At the HSE06 hybrid DFT level, tetragonal Mn-Pt-Pd-Ni compound Mn2PtPdNi2 (space group P4/mmm) shows a density of states within about 0.2 eV of the Fermi energy of 0.352 states/eV per atom, a spin polarization ratio near the Fermi energy of -42.34 %, an elastic constant C44 of 94.08 GPa and a max. atomic spin moment ms of 4.243 μ_B.
According to r²SCAN+rVV10, rhombohedral tantalum molybdenum carbide (TaMo2C2) (space group R-3m) has a density of states within about 0.2 eV of the Fermi energy of 0.452 states/eV per atom.